Crystal, Space group, Theory, Result
Mg2CdZn2Se5, R3m, DFT-PBEsol, Debye temperature ΘD from the average sound velocity 228.2 K
SrIrSn, P4/nmm, SevenNet-l3i5 (machine-learned potential), frequency of the lowest Γ-point optical mode (negative values denote imaginary frequencies) -26.76 1/cm